First-principles data

formula; system; method; remark; result
Pca2₁ HfO2 with 6.25% La on cation sites, compensated by vacancies on 1.56% of O sites; (111) film, -2% biaxial strain, Hf30La2O63 SQS cell, homogeneous polarization switching via the tetragonal phase; HSE06 on r2SCAN+rVV10 geometries; not checked against measurements; barrier height for polarization switching 58.4 meV per formula unit
wz-BeO with a cation-site Mg concentration of 16.7%; stress-free, single Be40Mg8O48 special quasirandom structure, collective polarization reversal through the hexagonal-BN-like intermediate; r2SCAN+rVV10; not checked against measurements; "barrier height for polarization switching 251.9 meV per formula unit; end-point energy difference of the switching path (final minus initial) at fixed dopant arrangement 0.0 meV per formula unit"
wurtzite GaN with Mg on 37.5% of the cation sites and W on 12.5% of the cation sites; stress-free, one quasi-random Ga24Mg18W6N48 cell, uniform polarization reversal through the layered hexagonal structure; DFT-LDA; "not checked against measurements; an electronic state is unsure"; "barrier height for polarization switching 102.6 meV per formula unit; end-point energy difference of the switching path (final minus initial) at fixed dopant arrangement 17.7 meV per formula unit"
Pca2₁ Hf0.75Zr0.25O2 with 3.12% Ba on cation sites, compensated by vacancies on 1.56% of O sites; zero stress, single Hf23Zr8BaO63 SQS, homogeneous polarization switching via Pbcm, O ions crossing the cation planes; DFT (PBEsol); not checked against measurements; "barrier height for polarization switching 150.4 meV per formula unit; end-point energy difference of the switching path (final minus initial) at fixed dopant arrangement -0.8 meV per formula unit; Ps along c (ΔP/2) 64.4 μC cm⁻²"
polar orthorhombic (Pca21) Hf0.5Zr0.5O2 with Ba on 3.12% of the cation sites and compensating vacancies on 1.56% of the O sites; (111) film at -1% biaxial strain, one quasi-random Zr16Hf15BaO63 cell, lowest unconstrained path found for polarization reversal in 32 formula units; r2SCAN meta-GGA; not checked against measurements; barrier height for polarization switching 37.5 meV per formula unit
Sr/Nb co-substituted Pca2₁ ZrO2 (Sr on 3.12% of cation sites, Nb on 6.25% of cation sites); fully relaxed, one Zr29Nb2SrO64 SQS, uniform switching through the tetragonal P4_2/nmc structure; HSE06 on r2SCAN+rVV10 geometries; not checked against measurements; barrier height for polarization switching 32.5 meV per formula unit
Pca2₁ Hf0.5Zr0.5O2 with 12.5% Ho on cation sites, compensated by vacancies on 3.12% of O sites; zero stress, single Hf14Zr14Ho4O62 SQS, homogeneous polarization switching via Pbcm, O ions crossing the cation planes; HSE06 on r2SCAN+rVV10 geometries; not checked against measurements; barrier height for polarization switching 191.2 meV per formula unit
polar o-HfO2 co-doped with cation-site Gd (6.25%) and anion-site F (3.12%); fully relaxed, one Hf30Gd2O62F2 SQS, uniform switching through the tetragonal P4_2/nmc structure; r2SCAN meta-GGA; "not checked against measurements; the tetragonal structure is distorted"; "barrier height for polarization switching 72.3 meV per formula unit; end-point energy difference of the switching path (final minus initial) at fixed dopant arrangement 6.6 meV per formula unit; Ps along c (ΔP/2) 48.1 μC cm⁻²"
Sn-substituted Pca2₁ ZrO2, 6.25% of cation sites; (111)-oriented film at -2% epitaxial strain, biaxial, one Zr30Sn2O64 special quasirandom structure, uniform switching in which polar layers become spacers and vice versa; DFT-LDA; not checked against measurements; "barrier height for polarization switching 31.1 meV per formula unit; end-point energy difference of the switching path (final minus initial) at fixed dopant arrangement 0.0 meV per formula unit; Ps along c (ΔP/2) 59.9 μC cm⁻²"
wz-ZnO with a cation-site Ca concentration of 25%; biaxially strained (0%) (0001) film, single Zn36Ca12O48 SQS, coherent polarization reversal through the layered hexagonal phase; DFT-LDA; not checked against measurements; "barrier height for polarization switching 170.9 meV per formula unit; end-point energy difference of the switching path (final minus initial) at fixed dopant arrangement 5.3 meV per formula unit; Ps along c (ΔP/2) 73.4 μC cm⁻²"
orthorhombic Pca2₁ ZrO2; (011) film, biaxial strain ε = -2%, uniform switching, tetragonal pathway; r2SCAN meta-GGA; not checked against measurements; "barrier height for polarization switching 35.3 meV per formula unit; Ps along c (ΔP/2) 56.3 μC cm⁻²"
wz-GaN with a cation-site In concentration of 8.33%; biaxially strained (+3%) (0001) film, single Ga44In4N48 SQS, coherent polarization reversal through the layered hexagonal phase; DFT (PBEsol); not checked against measurements; "barrier height for polarization switching 407.5 meV per formula unit; end-point energy difference of the switching path (final minus initial) at fixed dopant arrangement 0.0 meV per formula unit; Ps along c (ΔP/2) 120.4 μC cm⁻²"
cation-deficient wurtzite Al0.75Sc0.25N with 2.08% of cation sites vacant to compensate Si on 6.25% of cation sites; (0001)-oriented film at -3% biaxial strain, single Al32Sc12Si3N48 special quasirandom structure, lowest unconstrained polarization-switching path found for 48 formula units; r2SCAN+rVV10; not checked against measurements; barrier height for polarization switching 66.8 meV per formula unit
Pca2₁ Hf0.5Zr0.5O2 with 6.25% Sr on cation sites, compensated by vacancies on 3.12% of O sites; (111)-oriented film at 0% biaxial strain, single Hf15Zr15Sr2O62 special quasirandom structure, lowest unconstrained polarization-switching path found for 32 formula units; HSE06 on r2SCAN+rVV10 geometries; not checked against measurements; barrier height for polarization switching 34.5 meV per formula unit
Y/V co-substituted Pca2₁ Hf0.5Zr0.5O2 (Y on 9.38% of cation sites, V on 9.38% of cation sites); at zero stress, one Hf13Zr13Y3V3O64 SQS realization, spatially uniform switching, roles of polar and spacer layers exchanged; r2SCAN meta-GGA; "not checked against measurements; the polar phase is strongly distorted"; "barrier height for polarization switching 28.1 meV per formula unit; end-point energy difference of the switching path (final minus initial) at fixed dopant arrangement 13.8 meV per formula unit; Ps along c (ΔP/2) 34.8 μC cm⁻²"
wurtzite-type GaN with magnesium substituted on 16.7% and hafnium on 16.7% of the cation sites; biaxially strained (+2%) (0001) film, single Ga32Mg8Hf8N48 SQS, coherent polarization reversal through the layered hexagonal phase; DFT-LDA; not checked against measurements; "barrier height for polarization switching 237.2 meV per formula unit; end-point energy difference of the switching path (final minus initial) at fixed dopant arrangement -1.2 meV per formula unit; Ps along c (ΔP/2) 112.1 μC cm⁻²"
wurtzite-type GaN with calcium substituted on 16.7% and tin on 16.7% of the cation sites; stress-free, single Ga32Ca8Sn8N48 special quasirandom structure, collective polarization reversal through the hexagonal-BN-like intermediate; DFT (PBEsol); not checked against measurements; "barrier height for polarization switching 295.5 meV per formula unit; end-point energy difference of the switching path (final minus initial) at fixed dopant arrangement -1.4 meV per formula unit; Ps along c (ΔP/2) 119.5 μC cm⁻²"
polar o-ZrO2 co-doped with cation-site La (6.25%) and anion-site Cl (3.12%); zero stress, single Zr30La2O62Cl2 SQS, homogeneous polarization switching via Pbcm, O ions crossing the cation planes; DFT (PBEsol); not checked against measurements; "barrier height for polarization switching 107.4 meV per formula unit; end-point energy difference of the switching path (final minus initial) at fixed dopant arrangement 24.2 meV per formula unit; Ps along c (ΔP/2) 61.8 μC cm⁻²"
wurtzite AlN with Zn on 16.7% of the cation sites and Zr on 16.7% of the cation sites; (0001) film at -3% biaxial strain, one quasi-random Al32Zn8Zr8N48 cell, uniform polarization reversal through the layered hexagonal structure; DFT (PBEsol); not checked against measurements; "barrier height for polarization switching 473.2 meV per formula unit; end-point energy difference of the switching path (final minus initial) at fixed dopant arrangement -7.1 meV per formula unit; Ps along c (ΔP/2) 135.4 μC cm⁻²"
wurtzite-type AlN with calcium substituted on 16.7% and silicon on 16.7% of the cation sites; (0001)-oriented film at -1% biaxial strain, single Al32Ca8Si8N48 special quasirandom structure, lowest unconstrained polarization-switching path found for 48 formula units; DFT-LDA; not checked against measurements; barrier height for polarization switching 70.0 meV per formula unit
non-centrosymmetric orthorhombic Pca21 ZrO2 co-substituted with N on 3.12% of the anion positions and F on 3.12% of the anion positions; homogeneous switching via polar/spacer layer exchange, stress-free Zr32O60N2F2 cell; DFT-LDA; not checked against measurements; "barrier height for polarization switching 67.3 meV per formula unit; end-point energy difference of the switching path (final minus initial) at fixed dopant arrangement 52.0 meV per formula unit; Ps along c (ΔP/2) 54.2 μC cm⁻²"
wz-ZnO with a cation-site Cd concentration of 25%; (0001)-oriented film at -3% biaxial strain, single Zn36Cd12O48 special quasirandom structure, lowest unconstrained polarization-switching path found for 48 formula units; r2SCAN+rVV10; not checked against measurements; barrier height for polarization switching 72.0 meV per formula unit
polar orthorhombic (Pca21) Hf0.5Zr0.5O2 with Gd on 12.5% of the cation sites and compensating vacancies on 3.12% of the O sites; (111) film at 0% biaxial strain, one quasi-random Hf14Zr14Gd4O62 cell, lowest unconstrained path found for polarization reversal in 32 formula units; DFT (PBEsol); not checked against measurements; barrier height for polarization switching 56.7 meV per formula unit
Pca2₁ Hf0.5Zr0.5O2 with 6.25% Ba on cation sites, compensated by vacancies on 3.12% of O sites; (001) epitaxial film, biaxial strain of +2%, alloy modelled by one Hf15Zr15Ba2O62 SQS, spatially uniform switching by oxygen transit through the metal planes, via Pbcm; DFT (PBEsol); not checked against measurements; "barrier height for polarization switching 131.9 meV per formula unit; end-point energy difference of the switching path (final minus initial) at fixed dopant arrangement 0.7 meV per formula unit; Ps along c (ΔP/2) 64.5 μC cm⁻²"